Crystal & Functional & Remark & Activation energy (E$_{a}$) relative to the adsorbed reactant state [eV] \\
\hline
CH$_{2}$OH* → CHOH* + H* on Mo(321) & optB88-vdW//rev-vdW-DF2 & the same calculation in rev-vdW-DF2 missed its lab check & 0.81 \\